Calculated properties

When the band of the bend of OH bonded to Si (mixed with the Si-O stretch of OH bonded to Si; motion of the slab's own bonds; 2 modes per cell) at the reacting site before the step O-H* + SiMe3Cl → O-SiMe2Cl* + CH4 on α-cristobalite SiO2(101) surface with 4.9 single silanol groups per nm² (simulation cell of 1.6 nm²) is calculated with GGA-PBEsol (remark: not checked against measurements), the per-cell infrared absorption intensity for light polarized normal to the surface is 23 km/mol.